First-principles data

Crystal & System & Theory & Remark & Thermochemical threshold at 0 K [eV] \\
\hline
electron-attachment-induced fragmentation of vapor-phase WOCl$_4$(AsH$_3$) into WCl$_4$(AsH$_3$)⁻ and neutral O & - & ωB97M-V//ωB97X-D3(BJ) & not checked against measurements & 3.26 \\
gas-phase dissociative electron attachment e⁻ + TiCp(NMe2) → Ti(NMe2) + Cp⁻ & - & B2GP-PLYP-D3(BJ)//ωB97X-D3(BJ) & not checked against measurements; a ground state's spin is unsure & 2.62 \\
gas-phase dissociative electron attachment e⁻ + Mg(NH2)(OtBu) → Mg(NH2) + OtBu⁻ & - & r2SCAN-D4//ωB97X-D3(BJ) & not checked against measurements & 2.22 \\
the gas-phase dissociative ionization e⁻ + NbOF → NbO⁺ + F + 2 e⁻ & - & ωB97M-V//ωB97X-D3(BJ) & not checked against measurements & 12.83 \\
gas-phase dissociative electron attachment e⁻ + c-C4H7F → C4H6F (SMILES F[C]1CCC1) + H⁻ & parent molecule: fluorocyclobutane & B2GP-PLYP-D3(BJ)//ωB97X-D3(BJ) & not checked against measurements & 3.63 \\
reaction SnF$_2$(OH)$_2$(g) + e⁻ → SnF$_2$(OH)⁻(g) + OH(g) & - & B2GP-PLYP-D3(BJ)//ωB97X-D3(BJ) & not checked against measurements & -0.11 \\
the gas-phase dissociative electron attachment e⁻ + As(OEt) → As + OEt⁻ & - & ωB97M-V//ωB97X-D3(BJ) & not checked against measurements & 1.13 \\
the gas-phase dissociative ionization e⁻ + GeFI3 → GeI3⁺ + F + 2 e⁻ & - & r2SCAN-D4//ωB97X-D3(BJ) & not checked against measurements & 12.35 \\
appearance of I⁺ from gaseous InBrI under electron impact (co-products: InBr + 2 e⁻) & - & ωB97M-V//ωB97X-D3(BJ) & not checked against measurements & 11.15 \\
gas-phase dissociative electron attachment e⁻ + TaMeCl3 → TaMeCl2⁻ + Cl & - & CCSD(T)//ωB97X-D3(BJ) & not checked against measurements; a ground state's spin is unsure & 3.37 \\
I⁻ production by DEA to gas-phase AlF$_2$I with AlF$_2$ as the neutral fragment & - & PBE0-D3(BJ)//ωB97X-D3(BJ) & not checked against measurements & 0.44 \\
gas-phase dissociative ionization e⁻ + CuEt → Cu + C2H5⁺ + 2 e⁻ & - & B2GP-PLYP-D3(BJ)//ωB97X-D3(BJ) & not checked against measurements & 10.28 \\
gas-phase dissociative electron attachment e⁻ + TiCl(NMe2) → TiCl⁻ + NMe2 & - & CCSD(T)//ωB97X-D3(BJ) & not checked against measurements & 2.54 \\
reaction C$_2$F$_5$I(g) + e⁻ → CF$_2$I⁻(g) + CF$_3$(g) & parent molecule: pentafluoroiodoethane & PBE0-D3(BJ)//ωB97X-D3(BJ) & not checked against measurements & 1.36 \\
the gas-phase ion-pair formation e⁻ + SbEt3 → SbEt2⁻ + C2H5⁺ + e⁻ & - & ωB97M-V//ωB97X-D3(BJ) & not checked against measurements & 9.38 \\
appearance of Cl⁺ from gaseous MoCl(NH$_2$) under electron impact (co-products: Mo(NH$_2$) + 2 e⁻) & - & r2SCAN-D4//ωB97X-D3(BJ) & not checked against measurements; a structure keeps a stray imaginary mode & 17.49 \\